First-principles data

Q: What does r²SCAN give for In solute at the Σ5(210)[001] STGB in fcc Cu (optimal segregation site, A = 0.86 nm² per solute atom)?
A: The distance between the indium solute and its closest copper neighbor is 2.70 angstrom, the net atomic charge of the In solute (Bader) is 0.45 e and the Voronoi volume of the In solute is 14.6 Å3.